First-principles data

* tantalum vanadium phosphide (Ta₂V₃P) (P6₃/mmc, #194): r2SCAN formation energy -0.50 eV/atom
* HgFe2S4 (I-42m): r2SCAN formation energy -0.40 eV/atom
* holmium iridium silicide (HoIr₂Si₂) (I4/mmm, #139): PBEsol, harmonic lowest optical phonon at Γ (negative if imaginary) by PBEsol 99 cm⁻¹, highest phonon at Γ without the LO shift by PBEsol 509 cm⁻¹, lowest phonon among the waves that double the cell (negative if imaginary) by PBEsol 74 cm⁻¹, most imaginary phonon (negative, or 0 if there is none) by PBEsol 0 cm⁻¹, top of the phonon spectrum by PBEsol 509 cm⁻¹, mean phonon frequency by PBEsol 222 cm⁻¹
* magnesium nickel boride (MgNi₃B₂) (P6₂22, #180): PBE bulk modulus 194 GPa